DFT results

With HSE06 hybrid DFT, we obtain for RhO [P42/mmc] a calculated band gap of 0.00 eV.

Calculations on TiCaN2 [R-3m] with HSE06 hybrid DFT yield a calculated band gap of 0.85 eV.

With r2SCAN meta-GGA, we obtain for Li2CaNbF8 [I-4] a calculated band gap of 1.62 eV.

With r2SCAN meta-GGA, we obtain for ScMgIrPt [F-43m] a calculated band gap of 0.00 eV.

Calculations on UGd3O7 [P-1] with HSE06 hybrid DFT yield a calculated band gap of 3.48 eV.

Calculations on Pa2BaSe5 [I4/mcm] with r2SCAN+rVV10 yield a calculated band gap of 0.00 eV.

Calculations on PaPtKSe3 [Cmcm] with r2SCAN+rVV10 yield a calculated band gap of 0.49 eV.

With HSE06 hybrid DFT, we obtain for LiRbB2Cl8 [R-3] a calculated band gap of 7.64 eV.

Calculations on EuOHI [C2/m] with HSE06 hybrid DFT yield a calculated band gap of 2.68 eV.

With HSE06 hybrid DFT, we obtain for SnTl2Cl2F4 [C2/m] a calculated band gap of 4.36 eV.

With r2SCAN meta-GGA, we obtain for Ni2Cu6Au [R-3m] a calculated band gap of 0.00 eV.

Calculations on Fr2AgCmCl6 [Fm-3m] with HSE06 hybrid DFT yield a calculated band gap of 4.67 eV.